First-principles data

Formula	Space group	System	measured	Functional	Remark	Result
InN	F-43m	-	a = 4.98 Å (cubic, 300 K), density = 6.97 g/cm³ (cubic, X-ray)	GGA-PBE	-	a-axis length 5.052 Å; density 6.638 g/cm³; average nearest-neighbor distance ⟨dNN⟩ 2.187 Å; average bond length from N to its 4 closest atoms 2.187 Å
Ti₄Al₂CN	P3̄m1	Ga atom occupying an Al lattice site, 1-in-8 replacement	-	GGA-PBE	-	a-axis length 3.036 Å; unit-cell parameter c 13.61 Å; average nearest-neighbor distance at the 12-coordinate dopant site 2.942 Å; relative change in volume per atom -0.160 %
WMo₆	C2/m	(110) facet, 4.3 Å thick layer	-	GGA-PBEsol	-	average nearest-neighbor distance ⟨dNN⟩ 2.457 Å; separation of the film's two opposite outermost atomic planes 3.149 Å; shortest interatomic contact 2.434 Å
Sr₂MgB₂S₆	C2/m	(100) facet, 4.8 Å thick layer	-	GGA-PBE	doubtful: it includes the strain energy of another functional's geometry	surface formation energy 0.54 J/m^2
Li₄TaNb₃O₁₂	R3	-	-	GGA-PBEsol	doubtful	CBM effective mass 1.26 m_0
niobium monocarbide (NbC)	F4̄3m	(110) facet, 8.5 Å thick layer	bulk NbC (phase not stated): band gap = 0 eV (a metal, no gap)	r²SCAN	-	calculated bandgap 0.00 eV
In₂PAs	Cm	Sn atom occupying an In lattice site (site 6 of 6), 16.7% Sn doping	-	PBE+D3(BJ)	-	calculated ε(lowest unoccupied) − ε(highest occupied) 0.000 eV
Fe2CoNi	Pmmm	(110) surface, 6.2 Å film	-	GGA-PBE	-	workfunction 4.82 eV
Sn₂SeTe	P2₁/m	two-dimensional (2D) nanosheet, 1-layer-thick film	-	r2SCAN+rVV10	-	ionization energy 4.41 eV
WMoS₂Se₂	-	two-dimensional (2D) nanosheet	-	r²SCAN	-	calculated widest DOS gap near the Fermi level EF 1.658 eV; calculated ε(lowest unoccupied) − ε(highest occupied) 1.658 eV
CdZnS2	P3m1	(11-20) surface, 3.9 Å film	-	HSE06@PBE	-	calculated bandgap 3.57 eV
O3-type sodium cobalt oxide	-	(112̄0) facet, 5.8 Å thick layer	-	PET-OMat-S (machine-learned potential)	-	surface formation energy 1.07 J/m^2